First-principles data

Within r²SCAN, the oxygen–silicon complex ($\mathrm{O_{i}}$–$\mathrm{Si_{La}}$) in hexagonal La$_{2}$O$_{3}$ [#164] (O site (4 × La, 2.37–2.45 Å), q = -1) is found to have an average Bader charge of 3 La atoms 6.2 Å from the defect center of 2.08 e and a La Bader charge (one atom, 7.4 Å from the defect center) of 2.06 e.
Within r²SCAN, lanthanum diffusion via vacancies in ZrN [#225] (on the Zr sublattice, in a pair with one Zr vacancy) is found to have a Bader charge on La in the most stable configuration of 1.45 e, a magnetic moment of the lanthanum atom in the minimum-energy configuration of 0 μ_B, a relaxation volume in the lowest-energy state of 7.5 Å³ and a shortest La-N distance in the lowest-energy state of 2.44 Å.